PBEsol run on Sc₃SbTe₆, two-dimensional crystal (remark: doubtful: it includes the strain energy of another functional's geometry) finished: alloy formation energy referenced to the corresponding Sc₂Te₃ and Sb₂Te₃ sheets = -6.217 meV/atom